Simulation summary

Compound, Space group, Case, Method, Result
1T-SnSe2, #164, -, GGA-PBEsol, optical transition energy (median) 3.613 eV
ordered Ga0.8Al0.2P, #119, external pressure of 4.5 GPa, r²SCAN, optical transition energy (median) 5.138 eV
KTlCa2Br6, R3, -, r²SCAN, optical transition energy (median) 8.236 eV
AgScF4, P4/mmm, -, GGA-PBEsol, optical transition energy (median) 8.947 eV
Bi2O2Se, #139, -, HSE, optical transition energy (median) 4.477 eV
ordered Sr0.5Ca0.5As2O4, #8, -, mBJ, optical transition energy (median) 9.161 eV
N, Immm, at 1.5 GPa, LAK, optical transition energy (median) 11.99 eV
Sr2ZrTiO6, P4/mmm, -, TM, optical transition energy (median) 6.892 eV
Na2CdBr4, #65, -, rSCAN, optical transition energy (median) 8.785 eV
TeSe2, #92, -, SCAN, optical transition energy (median) 2.484 eV
Rb2GeBr3Cl2I, #1, "40% unlike-species pairs, Cm ordering", HSE, optical transition energy (median) 8.241 eV
ZnAl2O4, #63, -, GGA-PBEsol, optical transition energy (median) 11.25 eV
Pb3Cl2Br4, #164, -, HSE06+BSE, optical transition energy (median) 4.973 eV
ScAgS2O8, #12, -, GGA-PBEsol, optical transition energy (median) 9.804 eV
HgBe7S6Se2, P3m1, -, GGA-PBEsol, optical transition energy (median) 6.557 eV
Ba2Bi2O5, P21/c, -, GGA-PBEsol, optical transition energy (median) 5.892 eV
Zr2HfS2Se4, #156, "biaxial ε∥ = -0.75%, (0001) plane", HSE06+BSE, optical transition energy (median) 2.870 eV
BaLu2PdO5, P4/mbm, -, GGA-PBEsol, optical transition energy (median) 7.111 eV
BaZrF6, Fm-3m, -, GGA-PBEsol, optical transition energy (median) 11.56 eV
LaScAl2O6, P-3m1, +1.5% uniaxial strain along [11-20], GGA-PBEsol, optical transition energy (median) 8.684 eV; strain energy per atom 0.942 meV/atom; σ_uniaxial (tensile > 0) 1.813 GPa
CaGeP2O8, #15, -, GGA-PBEsol, optical transition energy (median) 11.23 eV
NaF5, I41/amd, -, r²SCAN, optical transition energy (median) 1.642 eV
MgAg2GeSe4, #5, -, GGA-PBEsol, optical transition energy (median) 3.659 eV
chalcopyrite CdGeP2, I-42d, "+2.4% biaxial strain in the (110) plane, other dimensions held", GGA-PBEsol, optical transition energy (median) 3.220 eV; strain energy per atom 12.93 meV/atom; half-trace of the in-plane stress tensor (compression negative) 3.795 GPa